{"formula": "SiO2/Si(001) (model 3)", "case": "Si atom (bonded to 1 H at 1.50 Å and 4 O at 1.68 to 1.76 Å; bonded to the added H; 3.2 Å into the amorphous SiO2 from the interface) at interstitial H (charge -1; 4.5 Å into the amorphous SiO2 from the interface) in a stack", "xc": "HSE06 ΔSCF", "remark": "atoms' shifts narrowly missed their lab check; one small model of the interface; the frozen core made Si's shifts 12% too large in test molecules", "Si 2p core-level shift relative to the same atom in the defect-free structure [eV]": -2.15}